DFT results

rhombohedral In2 Mg1 O6 Zn2 in R3m, rhombohedral (+2% biaxial strain in the (11-20) plane) was studied in HISS, where its computed Eg equals 3.40 eV.
Within optB88-vdW, rhombohedral Ca4 Se3 Te1 in R3̄m, rhombohedral (remark: without LO-TO splitting) is found to have a highest-frequency Γ mode without LO–TO splitting of 255 cm⁻¹.
rhombohedral C2 Nb1 Ta1 in R3̄m, rhombohedral was studied in r²SCAN, where its phonon contribution to the basal-plane electrical resistivity at 300 K equals 23.13 μΩ·cm, its phonon-limited resistivity along the c axis at 300 K equals 26.23 μΩ·cm, its EPC constant λ equals 0.954 and its electronic mean free path at T = 300 K equals 3.414 nm.
Within HSE06, LiScNiSi in F-43m (+2.4% biaxial strain in the (001) plane, other dimensions held) (remark: without LO-TO splitting) is found to have a highest-frequency Γ mode without LO–TO splitting of 438 cm⁻¹.